First-principles data

intermetallic AgCoAl (space group I4mm), (100)-oriented surface, thickness t = 8.7 Å / PET-OMat-S (machine-learned potential) / surface energy σ 1.43 J m⁻²
intermetallic PtNiAl2 (space group I4/mmm), (100)-oriented surface, thickness t = 4.1 Å / SevenNet-0 (machine-learned potential) / surface energy σ 1.37 J m⁻²
ordered HgSe0.5Te0.5 (space group R3m), (11-20)-oriented surface, thickness t = 6.7 Å / DFT (PBE) (remark: doubtful: it includes the strain energy of another functional's geometry) / surface energy σ 0.12 J m⁻²
chromium silicide CrSi2 (space group I4/mmm), (110)-oriented surface, thickness t = 10.9 Å / DFT (r2SCAN) (remark: doubtful: it includes the strain energy of another functional's geometry) / surface energy σ 2.17 J m⁻²
intermetallic NiCu (space group C2/m), (001)-oriented surface, thickness t = 4.2 Å / AM05 (remark: doubtful: it includes the strain energy of another functional's geometry) / surface energy σ 2.51 J m⁻²
tetragonal ZnNi, (110)-oriented surface, thickness t = 7.5 Å / DFT (LDA) (remark: doubtful: it includes the strain energy of another functional's geometry) / surface energy σ 2.66 J m⁻²
Zn2BeS2Se (space group Imm2), (010)-oriented surface, thickness t = 5.6 Å / MACE-MPA-0 (machine-learned potential) / surface energy σ 0.51 J m⁻²
HfMoSi (space group Pnma), (001) surface, 12.2 Å film / PET-OMAD-S (machine-learned potential) / surface energy σ 2.58 J m⁻²
ordered W0.5Mo0.5Si2 (space group Cmmm), (010)-oriented surface, thickness t = 15.7 Å / optB88-vdW (remark: doubtful: it includes the strain energy of another functional's geometry) / surface energy σ 2.47 J m⁻²
intermetallic TiAl2 (space group Cmmm), (010)-oriented surface, thickness t = 12.2 Å / PET-OMAD-S (machine-learned potential) / surface energy σ 1.69 J m⁻²
IrCuAl2 (space group Cmme), (110) surface, 10.8 Å film / rev-vdW-DF2 (remark: doubtful: it includes the strain energy of another functional's geometry) / surface energy σ 1.82 J m⁻²
ordered NaMgSb0.5As0.5 (space group Pmma), (110)-oriented surface, thickness t = 4.5 Å / PET-MAD-S 1.6 (machine-learned potential) / surface energy σ 0.51 J m⁻²
Mg2HgSeTe2 (space group Imm2), (100)-oriented surface, thickness t = 6.7 Å / DFT (PBE) (remark: doubtful: it includes the strain energy of another functional's geometry) / surface energy σ 0.26 J m⁻²
intermetallic PtSn4 (space group Ccce), (001)-oriented surface, thickness t = 6.4 Å / SevenNet-0 (machine-learned potential) / surface energy σ 0.35 J m⁻²
L12 Cu3Au, (111)-oriented surface, thickness t = 4.3 Å / EAM (force field) / surface energy σ 1.32 J m⁻²
HfZrO4 (space group Pmmn), (100) surface, 7.2 Å film / DFT (PBE) / surface energy σ 0.92 J m⁻²
GaAl4P5 (space group I-4), (100) surface, 17.4 Å film / SevenNet-0 (machine-learned potential) / surface energy σ 1.33 J m⁻²
GaBO2S (space group Ima2), (010)-oriented surface, thickness t = 9.0 Å / MACE-MPA-0 (machine-learned potential) / surface energy σ 0.27 J m⁻²
TaN (space group P63/mmc), (10-10) surface, 7.5 Å film / DFT (PBE) (remark: doubtful: it includes the strain energy of another functional's geometry) / surface energy σ 2.41 J m⁻²
rhombohedral AlBiO3 (space group R3c), (11-20)-oriented surface, thickness t = 8.0 Å / PBE+D4 (remark: doubtful: it includes the strain energy of another functional's geometry) / surface energy σ 1.61 J m⁻²
zinc-blende InN, (110)-oriented surface, thickness t = 12.5 Å / MACE-MPA-0 (machine-learned potential) / surface energy σ 1.28 J m⁻²
Sn2GeSeTe2 (space group P3m1), (11-20)-oriented surface, thickness t = 6.4 Å / PET-OMAD-S (machine-learned potential) / surface energy σ 0.47 J m⁻²
ZrPtSi2 (space group Pmc21), (010) surface, 6.9 Å film / PET-OMat-S (machine-learned potential) / surface energy σ 2.06 J m⁻²
ordered Sn0.5Ge0.5S0.5Se0.5 (space group Pmc21), (110)-oriented surface, thickness t = 14.6 Å / DFT (PBEsol) / surface energy σ 0.32 J m⁻²